First-principles data

monoclinic hafnia [No. 14], point defect Nb_Hf, charge -1, spin 1, about C1 symmetry, nucleus: Nb with 7 O at 2.11 to 2.28 Å, part of the defect and with the most spin; HSE (remark: transition-metal guests' couplings missed their lab check; much of the isotropic part may be the PAW potential's error; the PAW potential put a test molecule's isotropic part far off; the orbital term is left out, and may be large); smallest-magnitude principal value of the ⁹³Nb hyperfine tensor: -205 MHz; intermediate-magnitude ⁹³Nb A-tensor eigenvalue: -259 MHz; ⁹³Nb HFC principal value (largest in magnitude): -306 MHz; core-polarization contribution to the ⁹³Nb isotropic hyperfine coupling constant: -43.8 MHz
zincblende silicon carbide, point defect Bi_C, N_defect = 1e20 cm^-3, charge state +1, free-carrier scattering omitted; r2SCAN + T-matrix and Boltzmann transport (remark: this method missed its lab check on dopants that give free carriers; the defect's scattering is probably a little low); average phonon-defect relaxation rate 1/τ at 2 THz, force-constant change only: 0.092 ns⁻¹; average phonon-defect relaxation rate 1/τ at 3 THz, force-constant change only: 0.53 ns⁻¹; average phonon-defect relaxation rate 1/τ at 4 THz, force-constant change only: 2.1 ns⁻¹; average phonon-defect relaxation rate 1/τ at 6 THz, force-constant change only: 21 ns⁻¹; average phonon-defect relaxation rate 1/τ at 8 THz, force-constant change only: 200 ns⁻¹; average phonon-defect relaxation rate 1/τ at 12 THz, force-constant change only: 100 ns⁻¹
interstitial Sb in a-SiCN:H with 39 at.% H, charge +3, Fermi level at the gap centre, ⟨lowest-energy site⟩ averaged over the simulation cells; r2SCAN+rVV10 on r2SCAN geometries (remark: not checked against measurements; the glass is a bond-switching model; the glass settled further in some cells); insertion energy relative to bulk Sb: 7.04 eV; E_sol vs. isolated Sb atom: 4.25 eV
N on O's site in amorphous In-Ga-Zn oxide (In:Ga:Zn = 4:2:3), at an O site originally bonded to Zn at 1.94 Å, In at 2.12 Å, In at 2.24 Å, In at 2.28 Å; HSE (remark: a learned potential made the glass; not checked against measurements, and a related check on crystals missed; one site in one model); ΔE for filling V_O with ½N₂ (q = 0 → -1, EF = E_CBM, negative if favorable): 0.47 eV; ΔE for filling V_O with ½N₂ (q = +2 → -1, EF = E_CBM, negative if favorable): 0.43 eV
H-doped InGaZnO₄ (R3m, 1.56% of O sites, 7.7×10²⁰ cm⁻³), crystal with Ga and Zn in separate layers, periodic array of neutral dopants, site beside 1 Ga and 3 Zn, at the undoped r2SCAN lattice, no spin-orbit coupling; LAK on r2SCAN geometries (remark: not checked against measurements); Fermi level relative to the conduction band minimum in the rigid-band model of the undoped host with the same number of electrons: 0.971 eV; N(EF) of the undoped host with rigid bands filled to the same electron concentration: 1.5e+21 per eV per cm³
Pca2₁ ZrO₂, lattice-matched to the polar phase's (001) plane under +3% biaxial strain, in its own preferred orientation by energy; GGA-PBEsol (remark: not checked against measurements); theoretical band gap: 3.74 eV
bixbyite indium(III) oxide [No. 206], point defect Nᵢ, charge 0, C1 symmetry, local vibrational mode: the 2nd highest of 3, an asymmetric In-N-In stretch; RPBE at r2SCAN's lattice (remark: its lab check passed, but had no case like this; may lie within the host's longitudinal optical band); harmonic wavenumber ν̃: 636 cm^-1
(2×1)-reconstructed Si₀.₅Ge₀.₅(100) with each dimer atom capped by a single H, O atom (in C5H11O2; bonded to C, and to Si of the surface) of reacted tBuCOOH (turned into C5H11O2 (with H from the slab, on Si)), coverage = 0.82/nm2; r2SCAN+rVV10 (remark: one random arrangement of the alloy; other products may be lower); O-C bond distance: 1.42 Å; adsorbate–surface O–Si bond length: 1.65 Å; Δz above the uppermost heavy atom of the adsorbate-free surface: 1.5 Å
intermediate of the gas-phase ligand exchange MoO2Br2 + Al(N(CH3)2)3 → MoO2(N(CH3)2)Br + Al(N(CH3)2)2Br, in the singlet state, with the new bonds and those yet to be cleaved; r2SCAN-D4//ωB97X-D3(BJ) (remark: not checked against measurements); enthalpy change from the free reactants at 298 K: -120.4 kJ/mol
pristine α-Al₂O₃(0001), C atom (in C2H6N; bonded to 3 H and N; one of 2 alike) of the adsorbed product of the step SiMe2(NMe2)2 → SiMe2(NMe2)* + NMe2*, coverage = 0.73/nm2; r2SCAN on r2SCAN+rVV10 geometries (remark: the product may have lower forms); ground-state partial charge on C from Bader analysis: 0.44 e; q_Bader(C) with the core hole (hole charge included): -0.74 e; Bader electron gain ΔN of the adsorbate in response to core ionization (overestimates the transferred charge): 0.09
Sn substituting for Al at the (211) twin boundary in θ-CuAl2, one solute atom per 0.74 nm²; GGA-PBEsol (remark: not checked against measurements); free-surface minus interface segregation energy per solute atom (Rice-Wang, negative = embrittling), with the most stable site on either fracture surface: -0.75 eV
uncharged aqueous species [Cd(SO₄)(H₂O)₅], octahedral, singlet, ligand bound by 1 sulfuryl O; ligand, in any protonation state: sulfate; ωB97M-V/SMD//B3LYP-D4 with no outer waters; intrinsic atomic orbital partial charge on cadmium: 1.59 e; SO₄ ligand charge (IAO): -1.73 e; average intrinsic atomic orbital (IAO) charge per coordinated water molecule: 0.03 e; most positive H atomic charge (IAO): 0.433 e
clean Ru(0001), reaction Ti(NMe2)4 → Ti(NMe2)3* + NMe2* (Ti(NMe2)4 = tetrakis(dimethylamido)titanium) at a full inhibitor layer of bis(dimethylamino)dimethylsilane (bound by SiMe2(NMe2)2 → SiC6H17N2* + ½ H2; 1.9 per nm²), less one molecule per cell,, 1.57 nm² supercell, gas pressure 10 Pa; transition-state theory on r2SCAN+rVV10 (remark: not checked against measurements; from a constrained structure, not a true saddle; the inhibitors move aside, over an unknown barrier; the top may be a constrained point on the way into the layer; with estimated vibrations); log₁₀ of the Arrhenius prefactor for the surface reaction starting from the adsorbed state, in s⁻¹, at 250 °C: 8.5; log10 k_fwd (k_fwd in s⁻¹, adsorbed reactant) at 250 °C: 2.4
aqueous conversion of [In(HO2)2(H2O)5]⁺ (capped octahedral, singlet, ligand bound by 2 O, protonated at O ×2) to [In(HO2)2(H2O)4]⁺ (octahedral, singlet, ligand bound by 2 O, protonated at O ×2), balanced by liquid water; ligand, in any protonation state: peroxide; r2SCAN-D4/SMD//B3LYP-D4 with no outer waters (remark: not checked against measurements); change in standard Gibbs free energy at 25 °C: -13.3 kJ/mol
low-density a-InGaZnO₄ (ρ = 5.24 g/cm³), O atom (bonded to 2 Ga and 1 Zn; 3.70 Å from the defect) at interstitial H (charge -1; as a hydroxyl; nearest metals Ga at 2.5 Å, In at 2.6 Å, Zn at 2.8 Å, In at 3.0 Å and In at 3.1 Å); LAK on r2SCAN geometries (remark: such values missed their lab check; a learned potential made the glass; metals trap two of the electrons, and in HSE06 such forms are almost never as stable as charge +1); ¹⁷O quadrupolar coupling constant C_Q: 4.64 MHz
rocksalt-structured Ga₀.₇₅Sc₀.₂₅N with substitutional Gd at a cation fraction of 16.7%, σ = 0, single SQS configuration, Ga₂₈Sc₁₂Gd₈N₄₈; GGA-PBEsol (remark: the same calculation in r2SCAN+rVV10 missed its lab check); total energy relative to the wurtzite structure: 280.0 meV per formula unit